[PBE+D3(BJ)] WMoS3Se (P3m1): lattice constant a = 3.181 Å, lattice constant c = 24.51 Å
[DFT (PBE)] ordered Zr0.5Ti0.5O2 (I-4m2): lattice constant a = 3.919 Å, lattice constant c = 10.26 Å, density = 4.278 g/cm³, mean distance to the nearest neighbour = 1.999 Å, shortest distance between two atoms = 1.987 Å [experiment: Zr0.5Ti0.5O2 (orthorhombic, Pbcn): density 5.15 g/cm³ (theoretical density from unit cell)]
[rev-vdW-DF2] MoSeTe (P-6m2), Bi substituting for Se, 1 in 8: lattice constant a = 3.450 Å, lattice constant c = 13.37 Å, mean distance from the doped site to its 3 nearest neighbours = 2.836 Å, change in volume per atom = 0.741 %
[r2SCAN+D3(BJ)] ordered HfS1.5Se0.5 (Cm): lattice constant a = 13.54 Å, lattice constant b = 3.661 Å, lattice constant c = 6.334 Å, density = 6.365 g/cm³, mean distance to the nearest neighbour = 2.558 Å, β of the conventional cell = 117.9 °
[DFT (PBEsol)] SiC (Imm2), N substituting for C, under -3% of biaxial strain in the (110) plane, 6.25% N: lattice constant a = 2.990 Å, lattice constant b = 3.109 Å, lattice constant c = 4.228 Å, mean distance from the doped site to its 4 nearest neighbours = 1.877 Å, change in volume per atom = -0.160 %
[DFT (PBEsol)] L10 NiFe, Mn dopant on a Fe site, 1 in 16: lattice constant a = 2.469 Å, lattice constant c = 3.533 Å, mean distance from the doped site to its 12 nearest neighbours = 2.486 Å, change in volume per atom = -0.026 %
[DFT (PBEsol)] gray selenium (Se): lattice constant a = 4.026 Å, lattice constant c = 5.126 Å [experiment: a = 4.35, c = 4.95 Å (hexagonal, X-ray diffraction)]
[DFT (PBE)] ordered In0.5Al0.5P (P-4m2): lattice constant a = 4.044 Å, lattice constant c = 5.734 Å
[DFT (PBE)] Na5H7Se4O18 (P-1), S dopant on a Se site (site 1 of 2), 1 in 4: lattice constant a = 6.062 Å, lattice constant b = 7.357 Å, lattice constant c = 9.980 Å, mean distance from the doped site to its 4 nearest neighbours = 1.501 Å, change in volume per atom = -2.100 %
[DFT (PBEsol)] Sn3GeO8 (Cmmm): lattice constant a = 6.614 Å, lattice constant b = 6.641 Å, lattice constant c = 6.277 Å
[DFT (PBEsol)] Ni2AuBi (Fm-3m): lattice constant a = 6.271 Å, density = 14.09 g/cm³, mean distance to the nearest neighbour = 2.716 Å, shortest distance between two atoms = 2.716 Å
[DFT (PBE)] ordered Sc0.5Al0.5N (P3m1), Ge dopant on a N site (next to 3 Al and 1 Sc), 1 in 18: lattice constant a = 3.398 Å, lattice constant c = 5.242 Å, mean distance from the doped site to its 4 nearest neighbours = 2.455 Å, change in volume per atom = 4.410 %
[DFT (PBE)] VMo3N4 (P-3m1), Ti dopant on a vanadium site, 1 in 4: lattice constant a = 2.848 Å, lattice constant c = 11.21 Å, mean distance from the doped site to its 6 nearest neighbours = 2.139 Å, change in volume per atom = 0.568 %
[DFT (PBEsol)] CuAu-ordered In0.5Ga0.5P (P-4m2), Cd dopant on a Ga site, 1 in 8: lattice constant a = 4.008 Å, lattice constant c = 5.700 Å, mean distance from the doped site to its 4 nearest neighbours = 2.521 Å, change in volume per atom = 1.124 %
[DFT (PBE)] ZrMo2 Laves phase, Hf dopant on a Zr site, 1 in 8: lattice constant a = 7.606 Å, mean distance from the doped site to its 16 nearest neighbours = 3.184 Å, change in volume per atom = -0.191 %
[PBE+D3(BJ)] TiSSe (P3m1), Bi dopant on a Se site (site 3 of 3), 1 in 12: lattice constant a = 3.411 Å, lattice constant c = 17.43 Å, mean distance from the doped site to its 3 nearest neighbours = 2.968 Å, change in volume per atom = 1.141 %